Formula, Space group, Case, Functional, Remark, Result
c-boron phosphide, -, substitutional Ba impurity at the B site, r²SCAN with HSE06 band edges, this method missed its lab check on levels, ZPL energy for hole capture by the -1 charge state 1.23 eV
monoclinic arsenic triselenide, P21/c, "substitutional vanadium impurity at the As site, on the 4e site with 3 Se neighbours at a mean 2.42 Å", HSE06, this method missed its lab check on levels, "ZPL energy for hole capture by the -1 charge state 1.29 eV; reorganisation energy λ for hole capture by a centre of charge -1 0.29 eV; mean phonon energy E_ph for capture of a hole by the -1 charge state 22 meV; S (Huang–Rhys, lower bound) for h⁺ capture at q = -1 12.8; classical hole capture barrier from the configuration coordinate diagram (initial charge -1) 0.88 eV; emission peak energy for radiative hole capture in charge state -1 1.00 eV"
cuprite cuprous oxide, -, substitutional Re impurity at the Cu site, HSE06, -, ZPL energy for hole capture by the 0 charge state 1.23 eV; reorganisation energy λ for hole capture by a centre of charge 0 0.08 eV; emission peak energy for radiative hole capture in charge state 0 1.15 eV; emission FWHM at 300 K for hole capture in charge state 0 0.15 eV
HfO2, P42/nmc, Co on Hf's site, DD-RSH-CAM, this method missed its lab check on levels, "ZPL energy for electron capture by the -1 charge state 4.68 eV; reorganisation energy λ for electron capture by a centre of charge -1 1.43 eV; average vibrational quantum for electron capture by a centre of charge -1 67 meV; lower-bound estimate of the Huang–Rhys parameter S for electron trapping in charge state -1 21.3; classical barrier for electron capture by multiphonon emission at a center of charge -1 1.86 eV; free-to-bound emission peak (radiative electron capture, initial q = -1) 3.26 eV"
ordered AlSb0.5As0.5, P-4m2, "substitutional Zr impurity at the Al site, an ordered alloy", r²SCAN+rVV10 with HSE06 band edges + a polaron self-interaction correction, this method missed its lab check on levels, "ZPL energy for hole capture by the 0 charge state 0.98 eV; reorganisation energy λ for hole capture by a centre of charge 0 0.13 eV; mean phonon energy E_ph for capture of a hole by the 0 charge state 29 meV; S (Huang–Rhys, lower bound) for h⁺ capture at q = 0 4.6; classical hole capture barrier from the configuration coordinate diagram (initial charge 0) 1.32 eV; emission FWHM at 300 K for hole capture in charge state 0 0.21 eV"
ordered Mg0.5Zn0.5O, Pmc21, "interstitial Ni atom, an ordered alloy", HSE06, a lower state may be missing; this method missed its lab check on levels, "ZPL energy for hole capture by the +1 charge state 2.60 eV; reorganisation energy λ for hole capture by a centre of charge +1 2.04 eV; mean phonon energy E_ph for capture of a hole by the +1 charge state 39 meV; S (Huang–Rhys, lower bound) for h⁺ capture at q = +1 52.2; classical hole capture barrier from the configuration coordinate diagram (initial charge +1) 0.04 eV"
BiSbTe3, P2/m, "Nb on Bi's site, an ordered alloy", DD-RSH-CAM, an unsure finite-size correction; a charge may not be stable; this method missed its lab check on levels, "ZPL energy for electron capture by the +1 charge state 0.31 eV; reorganisation energy λ for electron capture by a centre of charge +1 0.11 eV; free-to-bound emission peak (radiative electron capture, initial q = +1) 0.20 eV; emission bandwidth at 300 K for electron capture by a center of charge +1 0.18 eV"
ordered AlSb0.75As0.25, P-43m, "substitutional Pb impurity at the Al site, an ordered alloy", r²SCAN+rVV10 with HSE06 band edges, this method missed its lab check on levels, "ZPL energy for hole capture by the 0 charge state 1.00 eV; reorganisation energy λ for hole capture by a centre of charge 0 0.14 eV; mean phonon energy E_ph for capture of a hole by the 0 charge state 24 meV; S (Huang–Rhys, lower bound) for h⁺ capture at q = 0 5.9; classical hole capture barrier from the configuration coordinate diagram (initial charge 0) 1.32 eV; emission FWHM at 300 K for hole capture in charge state 0 0.21 eV"
ordered Ga0.5Al0.5Sb, P-4m2, "substitutional Bi impurity at the Ga site, an ordered alloy", HSE06, -, "ZPL energy for electron capture by the +1 charge state 0.61 eV; reorganisation energy λ for electron capture by a centre of charge +1 0.08 eV; free-to-bound emission peak (radiative electron capture, initial q = +1) 0.52 eV; emission bandwidth at 300 K for electron capture by a center of charge +1 0.15 eV"
HfSiO4, I41/amd, Pt on Si's site, r²SCAN with HSE06 band edges, -, ZPL energy for electron capture by the 0 charge state 3.93 eV; reorganisation energy λ for electron capture by a centre of charge 0 1.41 eV; average vibrational quantum for electron capture by a centre of charge 0 58 meV; lower-bound estimate of the Huang–Rhys parameter S for electron trapping in charge state 0 24.2; classical barrier for electron capture by multiphonon emission at a center of charge 0 1.13 eV; emission bandwidth at 300 K for electron capture by a center of charge 0 0.75 eV
ordered Ga0.25Al0.75P, P-43m, "interstitial N atom, an ordered alloy", DD-RSH-CAM, a lower state may be missing; this method missed its lab check on levels, "ZPL energy for hole capture by the -1 charge state 1.60 eV; reorganisation energy λ for hole capture by a centre of charge -1 0.58 eV; mean phonon energy E_ph for capture of a hole by the -1 charge state 55 meV; S (Huang–Rhys, lower bound) for h⁺ capture at q = -1 10.7; classical hole capture barrier from the configuration coordinate diagram (initial charge -1) 0.44 eV; emission peak energy for radiative hole capture in charge state -1 1.02 eV"
FeSi-type ruthenium monosilicide, P213, interstitial Au atom, DD-RSH-CAM, an unsure finite-size correction; a lower state may be missing; a charge may not be stable; this method missed its lab check on levels, ZPL energy for hole capture by the -1 charge state 0.25 eV